Ge2O8SiSn (P-1), under biaxial strain of +1% in the (001) plane; rigid-ion Morse (force field); energy relative to the unstrained cell 2.833 meV/atom; mean in-plane stress, positive in tension 4.555 GPa
Al2Co2Ti (I4/mmm), under biaxial strain of -1% in the (001) plane; EAM (force field); energy relative to the unstrained cell 0.615 meV/atom; mean in-plane stress, positive in tension -0.704 GPa
Bi2Se (P-3m1), +1% (0001) biaxial strain, out-of-plane dimension fixed; rVV10 (remark: doubtful); energy relative to the unstrained cell 1.887 meV/atom
SnGe3Si2N8 (Pm), -1.6% uniaxial strain along [010]; GGA-PBEsol; energy relative to the unstrained cell 3.847 meV/atom; uniaxial stress, positive in tension -6.170 GPa
VS2 (Pa-3), -1% biaxial strain in the (001) plane; CHGNet 0.3.0 (machine-learned potential); energy relative to the unstrained cell 1.650 meV/atom; mean in-plane stress, positive in tension -2.175 GPa
Al2AsIn2P3 (R3m), under biaxial strain of -2.4% in the (0001) plane; SevenNet-0 (machine-learned potential); energy relative to the unstrained cell 10.88 meV/atom; mean in-plane stress, positive in tension -3.060 GPa
As4Ga5In3N4 (P3m1), -1.5% [1-100] uniaxial strain; GGA-PBE; energy relative to the unstrained cell 1.200 meV/atom; uniaxial stress, positive in tension -1.248 GPa
BaO6SrZr2 (Imm2), under biaxial strain of -2% in the (010) plane; GGA-PBEsol; energy relative to the unstrained cell 13.41 meV/atom; mean in-plane stress, positive in tension -7.678 GPa
Ga3InN4 (P3m1), ε = -2.4% along [0001], all other strain components zero; GFN1-xTB (tight binding); energy relative to the unstrained cell 4.828 meV/atom; uniaxial stress, positive in tension -4.730 GPa
Fe7Ni (Im-3m), +1.6% biaxial strain in the (111) plane; CHGNet 0.3.0 (machine-learned potential); energy relative to the unstrained cell 3.852 meV/atom; mean in-plane stress, positive in tension 3.200 GPa
CrO3Y (Pnma), -1.5% (001) biaxial strain, out-of-plane dimension fixed; MACE-MPA-0 (machine-learned potential) (remark: not the ground state); energy relative to the unstrained cell 7.362 meV/atom; mean in-plane stress, positive in tension -7.095 GPa
Cd3Hg2S2Te3 (Cm), under biaxial strain of +3% in the (001) plane; PBE+D3(BJ); energy relative to the unstrained cell 6.408 meV/atom; mean in-plane stress, positive in tension 1.072 GPa
WMoO6, sheet, +1.6% biaxial strain in its plane; PET-MAD-S 1.6 (machine-learned potential); energy relative to the unstrained cell 5.153 meV/atom; mean in-plane stress, positive in tension 2.789 N/m
Pb3Ti2SnO9 (P4mm), -1.6% biaxial strain in the (001) plane; GGA-PBEsol; energy relative to the unstrained cell 0.813 meV/atom; mean in-plane stress, positive in tension -0.623 GPa
In2N4ScY (R-3m), -3% [11-20] uniaxial strain; r²SCAN; energy relative to the unstrained cell 11.25 meV/atom; uniaxial stress, positive in tension -9.680 GPa
Hf3N5Ti2 (R-3m), -1% [0001] uniaxial strain; PET-OMat-S (machine-learned potential); energy relative to the unstrained cell 1.127 meV/atom; uniaxial stress, positive in tension -3.339 GPa